Calculated properties

formula & symmetry & case & functional & remark & result \\
\hline
Ag1 In1 Se2(11$\bar{2}$0) & R$\bar{3}$m & film 9.9 angstroms in thickness & HSE06 & doubtful & electron affinity 4.7 eV \\
ordered In$_{0.5}$Ga$_{0.5}$As & P$\bar{4}$m2 & neutral In on the Ga site (In$_{Ga}$), calculated in a cell of 32 atoms & MS0 & - & calculated gap between filled and empty levels 0.199 eV \\
Au3 In4 Sn2 & I$\bar{4}$m2 & - & HSE06 & doubtful & density of states within about 0.2 eV of the Fermi level 0.280 states/eV per atom \\
B2 Co8 Ni1 Si4 & I$\bar{4}$2m & neutral B vacancy (V$_{B}$), 30-atom supercell, referenced to the pure elements & HSE06 & doubtful: it includes the strain energy of another functional's geometry & formation energy 1.9 eV \\
Ni2As & Fm-3m & (111) surface, 9.3 Å film & PBEsol & - & density of states within about 0.2 eV of the Fermi level 0.796 states/eV per atom \\
UCu2As2 & P-3m1 & Au substituting for Cu, 1 in 12 & PBEsol & - & substitution energy 0.3 eV \\
Hf3ZrO8 & P-42m & neutral O vacancy (4-fold site), 24-atom cell, from the pure elements & HSE06 & - & formation energy 6.3 eV \\
Co1 Se2(001) & Fd$\bar{3}$m & film 4.8 angstroms in thickness & r2SCAN & doubtful: it includes the strain energy of another functional's geometry & surface energy 0.5 J/m² \\
ZnCd7S2Se4Te2 & Imm2 & - & vdW-DF3-opt1 & - & calculated band gap 0.0 eV \\
H1 I2 K1(100) & I4/mcm & film 7.9 angstroms in thickness & r2SCAN & - & surface energy 0.1 J/m² \\
Cr1 Mn1 V2(110) & Fm$\bar{3}$m & film 4.0 angstroms in thickness & LDA & doubtful: it includes the strain energy of another functional's geometry & surface energy 3.4 J/m² \\
B4 Ru1 U1(010) & Cmmm & film 14.0 angstroms in thickness & r2SCAN+SOC & doubtful: it includes the strain energy of another functional's geometry & surface energy 2.9 J/m² \\
InGaP2 & Cm & (010) surface, 8.0 Å film & PBEsol & - & ionization energy 5.3 eV \\
Co2 Ni8 Pt1 & C2/m & - & PBEsol+SOC & - & calculated band gap 0.0 eV \\
Ag1 Pd5 Si1 & P4/mmm & substitutional Pt on the Pd site (Pt$_{Pd}$) (12-fold site), 1-in-20 replacement & PBEsol & - & density of states within about 0.4 eV of the Fermi level 0.585 states/eV per atom \\
MoNiGe & Pnma & - & PET-OMat-S (machine-learned potential) & - & bulk modulus 205 GPa \\